Formula  Space group  Case  Theory  Remark  Result
gas-phase dissociation Rh(MeCp)(cod)⁺ → Rh(MeCp) + cod⁺  -  cod: 1,5-cyclooctadiene  ωB97M-V//ωB97X-D3(BJ)  not checked against measurements  fragmentation energy at 0 K 5.60 eV
(10-14) facet of NiCl2  -  ligand transfer Cl* + HCOOH → HCOO* + HCl, which hands HCOO to a top Ni atom (originally bonded to 5 Cl), 1.44 nm^2 surface supercell  r2SCAN+rVV10  -  oxygen-nickel distance in the transition-state geometry, for the bond that forms 1.99 Å; hydrogen-chlorine distance in the transition-state geometry, for the bond that forms 1.31 Å; H-O separation at the saddle point (bond broken in the reaction) 1.91 Å; Cl-Ni distance at the transition state, a bond that the reaction breaks, shorter of two 2.58 Å; Cl-Ni interatomic distance at the saddle point, longer of two bonds the reaction breaks 2.71 Å; lower limit of the imaginary vibrational frequency at the transition state 192 1/cm
fcc Cu Σ7(321)[-111] symmetric tilt GB with S solute  -  substituted for Cu, areal solute concentration 1.05 atoms/nm²  LAK + Landauer transport  the same calculation in r2SCAN missed its lab check on pure metals' clean boundaries; may not be converged  excess specific resistance relative to the clean boundary 0.125 fΩ m²; specific resistance (resistance × area) 0.288 fΩ m²; electron reflection coefficient R (mean) 24.7 %; ballistic Landauer conductance per unit area 0.8596 ×10¹⁵ S/m²
Al  Fm-3m  free-standing 2.3 nm thick (111) film, 10 atomic layers  RPBE on rescaled r2SCAN geometries  not checked against measurements  energy ΔE above the bulk crystalline phase (T = 0 K) 0.066 eV atom⁻¹; (E − E_bulk)/A at 0 K (A the nominal surface area) 0.74 J/m^2
splitting of adsorbed CN into C and N adatoms on Al/Sc-terminated Al3Sc(111)  -  -  harmonic transition-state theory on RPBE//rev-vdW-DF2  an adsorbed atom has sunk below the surface  log10 kb (s⁻¹ per site, unit coverages) at 300 °C -1.1
O vacancy near the interface of amorphous Al2O3 on the (001) surface of bixbyite In2O3  -  0.1 Å into the bixbyite In2O3 from interface 2, total charge 0, reaction: the O vacancy + H2 → 2 H on its cations  DFT (r2SCAN)  one path at one site in one model; may include a change elsewhere in the stack; not checked against measurements  EIS − E(site⁰) − E(H2, gas) 0.93 eV; formation energy of the final state from the neutral site and gas-phase H2 0.19 eV
sinoite (Si2N2O)  -  B-vacancy pair (B_Si–V_N), C1-symmetric defect with net charge 0  HSE06 at r2SCAN's lattice  -  B-O bond distance at the defect site 1.378 Å
O_i defect in amorphous In-Ga oxide, cation ratio In:Ga = 2:1  -  at a site where it rests at charge 0 as a peroxide ion, with O bonded to Ga at 2.03 Å, In at 2.17 Å, In at 2.58 Å, and O bonded to Ga at 2.13 Å, In at 2.23 Å  HISS  a learned potential made the glass; not checked against measurements, and a related check on crystals missed; one site in one model  (0/2-) CTL below the CBM 0.81 eV; (0/2-) CTL above the VBM 2.59 eV